Computed values

Task: estimate the PBEsol on HSE06 geometries result for Ca_{Hf}–Nb_{Hf} in monoclinic hafnia in P2₁/c, #14 (charge 0, spin 1/2, about C1 symmetry, nucleus: Nb with 7 O at 1.86 to 2.32 Å, part of the defect, 3.73 Å from the atom with the most spin) (remark: this charge is never the stable one).
Answer: integrated spin magnetization in the atom's Voronoi volume -0.002 electrons

Task: estimate the G0W0@ωB97X-D3(BJ)//ωB97X-D3(BJ) result for gaseous TaCl4(NiPr2) (name: tetrachloro(diisopropylamido)tantalum) (remark: not checked against measurements).
Answer: binding energy of occupied level 19 counted down from the HOMO, degenerate levels counted once 15.3 eV, binding energy of occupied level 20 counted down from the HOMO, degenerate levels counted once 15.6 eV, binding energy of occupied level 21 counted down from the HOMO, degenerate levels counted once 16.5 eV, binding energy of occupied level 22 counted down from the HOMO, degenerate levels counted once 17.4 eV, binding energy of occupied level 23 counted down from the HOMO, degenerate levels counted once 19.0 eV and binding energy of occupied level 24 counted down from the HOMO, degenerate levels counted once 20.7 eV

Task: estimate the PBEsol on rescaled r²SCAN geometries result for a freestanding (111) thin film (t = 2.97 nm) of cubic tantalum carbide in Fm3̄m, #225 (23 atomic layers, both faces Ta-terminated, 300 K, current along [1-21]) (remark: not checked against measurements).
Answer: ballistic conductance per unit width 22.0 G₀/nm, Sharvin conductance per unit area 0.577 ×10¹⁵ S/m², ballistic conductance per unit area relative to bulk 0.517 and (σ/τ)/(σ/τ)_bulk at equal constant τ 0.334

Q: What does DD-PBE0 give for the F dopant at the O site of amorphous In-Ga-O with cation ratio In:Ga = 1:2 (at an O site originally bonded to Ga at 1.94 Å, Ga at 1.97 Å, In at 2.19 Å) (remark: a learned potential made the glass; not checked against measurements; one site in one model)?
A: The reaction energy for filling the oxygen vacancy with ½F₂ (charge state +2 → +1, Fermi level at the CBM, negative if favorable) is -4.28 eV.

Task: estimate the r²SCAN+rVV10 result for the reaction Mg-O + H2 → Mg-H + H-O of one molecule with one Mg-O bond in MgSiO₃ with an amorphous structure (at one 1.99 Å bond picked as typical, with the attacked Mg bonded to 5 O, and the leaving O to 1 Si and 2 Mg at angles of 121° and 145° to the bond, before the molecule comes) (remark: a learned potential made the glass).
Answer: Bader charge on the attacked Mg atom 1.71 e and Bader effective charge of the departing O atom -1.63 e

Task: estimate the HISS result for O_i near the a-Al₂O₃/a-SiO₂ interface (5.5 Å into the amorphous SiO2 from interface 1, bonded to 2 Si at charge +1, bonded to 2 Si at charge -2) (remark: one site in one model; includes a wider rearrangement of the stack; the defect moves or rebonds away from this site; not converged with the cell's size; its depth differs with its charge; the same calculation in HSE06 missed its lab check).
Answer: ε(0/-2) − E_VBM, a-Al₂O₃ 2.31 eV

Q: What does HISS give for an O vacancy near the interface of HfO2/SiO2 on Si(110) (0.2 Å into the amorphous SiO2 from interface 1, the upper (110) face of Si against SiO2, at a site bonded to 2 Si, Fermi level at the VBM of Si, against O2 molecules) (remark: one site in one model; not converged with the cell's size; not checked against measurements)?
A: The defect formation energy in charge state +2 is 6.73 eV and the defect formation energy in charge state -2 is 9.68 eV.

Q: What does ωB97M-V/SMD//B3LYP-D4 give for the second transition state in the aqueous oxidation of the Si-Ge bond of Si(OH)3-Ge(SiH3)3 (a cluster model of SiGe) by peracetic acid (3 further explicit waters, etchant at 1 mol/L, multistep oxidation; at this point: Ge-O forms, Si-Ge breaks and O-O breaks)?
A: The WBI of the Si–Ge bond to the leaving group is 0.68, the IAO charge on the central Si atom is 1.62 e and the net atomic charge of the leaving Ge from IAO population analysis is -0.34 e.